First-principles data

low-cristobalite SiO2 (101) facet terminated by single silanols at 4.9/nm², N atom (in C4H12NO3Si; bonded to 2 C and Si; accepting an H bond from O) of the adsorbed product of the step O-SiMe2(NMe2)* + O3 → O-SiMe(NMe2)(CH2-OOOH)* (earlier: SiMe2(NMe2)2 binds at O-H and loses NMe2 as HNMe2), surface coverage 0.61 nm⁻²
functional: r2SCAN on r2SCAN+rVV10 geometries
remark: the product may have lower forms
Bader charge of N (ground state): -1.52 e
Bader charge of N (with the core hole, counting its charge): -1.32 e
adsorbate's gain of Bader electrons with the core hole (which overstates the charge transfer): 0.12

O vacancy with 2 La substituting for 2 neighboring Hf near the a-HfO2/a-In2O3 interface, 5.4 Å into the a-HfO2 from interface 1
functional: HISS
remark: one site in one model; a nearby site is lower; a lower state of another sort isn't counted; a lower structure may be missing; a hybrid's energy for a metal is a doubtful reference; not checked against measurements
passivation reaction energy (negative if exothermic) exchanging atoms with double hcp La and hcp Hf (Fermi level at mid-gap of amorphous In2O3): 2.24 eV

fluorinated rutile SnO2(110) surface with F coverage of 9.3 nm⁻², reaction Sn(acac)* + 3 F* → Sn vacancy + SnF3(acac)(g) at a top Sn atom (originally bonded to 5 O and 1 F), lateral cell area of 1.29 nm²
functional: HSE06-D3(BJ)//r2SCAN+rVV10
remark: not checked against measurements; sensitive to the slab's thickness
desorption energy of the etch product: 5.22 eV

clean Al(110) surface after uptake of 1.1 N atoms/nm², reaction NH3(g) → N(surface) + 3/2 H2(g), lateral cell area of 0.90 nm²
functional: r2SCAN+rVV10
remark: this method missed its lab check
mean reaction energy (from zero up to this coverage): -0.38 eV

gaseous WCl4⁻, quartet, anion of: tungsten tetrachloride
functional: ωB97X-D3(BJ)
zero-point energy: 0.110 eV
lowest harmonic wavenumber: 24 cm-1
highest harmonic wavenumber: 354 cm-1

H-terminated Ge(001)-(2×1), reaction H* + H* → H2(g) (recombinative desorption; both atoms leave one Ge atom) with both atoms from the first of two neighbouring top atoms that aren't dimerised (GeH-H and SnH-H), 2.56 nm² slab cell
functional: rev-vdW-DF2//r2SCAN+rVV10
remark: not checked against measurements; includes a rearrangement after desorption
desorption energy of the gaseous product: -0.25 eV

antimony-doped tetragonal ZrO2 (space group P42/nmc) with Sb on 12.5% of its cation sites and compensating vacancies on 3.12% of its O sites, zero stress, one Zr28Sb4O62 special quasirandom structure (SQS)
functional: HSE
remark: not checked against measurements; the tetragonal cell is distorted, and is tetragonal only on average
calculated band gap (counting any defect levels): 3.83 eV

magnesium–zirconium neutral-atom pair in isolation, lowest electronic state found, unrestricted calculation
functional: scalar-relativistic r2SCAN
remark: spin-contaminated, so the true ground state's may differ
net number of unpaired spins (1.3 Å apart): 4
net number of unpaired spins (1.4 Å apart): 4
net number of unpaired spins (1.5 Å apart): 4
net number of unpaired spins (1.8 Å apart): 4
net number of unpaired spins (2 Å apart): 4

In3AlAs4 (P-43m), interstitial Si, an ordered alloy
functional: r2SCAN+rVV10
distance from the Si atom to its nearest neighbour, As (charge 0): 2.39 Å

dissociative electron ionisation of an isolated VCl3I molecule giving neutral VCl2I, Cl⁺ and 2 outgoing electrons
functional: r2SCAN-D4//ωB97X-D3(BJ)
remark: not checked against measurements
thermochemical threshold energy at 0 K: 16.53 eV

amorphous Si3N4 with 4.3 × 10¹⁴ F/cm² and 4.3 × 10¹⁴ NH/cm², etch step (*N)2SiF2 + CH3F(g) → (*N)SiF3 + *N(CH3) (CH3F breaking the Si-N back bond; once the site has reacted with 1 HF), Si site, starting coordination 2 F (1.58, 1.58 Å) + 2 N (1.72, 1.74 Å), rupture of the 1.72 Å bond, lateral cell area 1.16 nm²
functional: HSE06-D3(BJ)//r2SCAN+rVV10
remark: one patch of a glass that a learned potential made; one site of one small amorphous model; the surface is metastable, as it has a lower form
calculated gap of the thin slab with its surface states (before the step): 5.04 eV
highest occupied level of the slab (before the step, relative to vacuum): -6.97 eV
lowest unoccupied level of the slab (before the step, relative to vacuum): -1.93 eV
calculated gap of the thin slab with its surface states (at the transition state): 2.56 eV

Si, substitutional tungsten dopant (WSi), 1×10^20 uncharged defects per cm³, each with 2 unpaired electrons
functional: r2SCAN + T-matrix and Boltzmann transport
remark: this method missed its lab check; leaves out scattering by the defect's spin or reorientation
lattice thermal conductivity at 300 K (free paths limited by boundaries to 20 nm): 12.7 W/(m K)
lattice thermal conductivity at 300 K (free paths limited by boundaries to 100 nm): 23.1 W/(m K)
lattice thermal conductivity at 300 K (free paths limited by boundaries to 1000 nm): 32.4 W/(m K)

gas-phase reaction YH3 → YH2 + H
functional: a collision-limit estimate on PBE0-D3(BJ)
remark: not checked against measurements
log10 of an upper bound on the high-pressure rate constant in s⁻¹ (200 °C): -15.3
log10 of an upper bound on the high-pressure rate constant in s⁻¹ (300 °C): -9.8
log10 of an upper bound on the high-pressure rate constant in s⁻¹ (400 °C): -5.9

180° ferroelectric domain wall lying in the (11-20) plane of wurtzite BeO, armchair domain wall between opposite polarities, -2% biaxial strain transverse to the polar axis
functional: r²SCAN
remark: not checked against measurements
wall energy: 268.7 mJ/m²
barrier for the whole wall to move one step: 331.6 mJ/m²
change in polarization across the wall: 260.1 μC/cm²

orthorhombic GeSe, germanium-site arsenic (AsGe)
functional: r2SCAN+rVV10
Bader charge of the As atom (defect charge +1): 0.57 e
Bader charge of the As atom (defect charge -1): 0.17 e

atomic phosphorus adsorbed as a layer on Al/Ir-terminated IrAl(110), simulation cell of 1.02 nm² in the surface plane
functional: r2SCAN+rVV10//rev-vdW-DF2
remark: not checked against measurements
mean formation energy per adsorbate (13.7 per nm², against PH3(g) and H2(g)): -0.72 eV
mean formation energy per adsorbate (15.6 per nm², against PH3(g) and H2(g)): -0.61 eV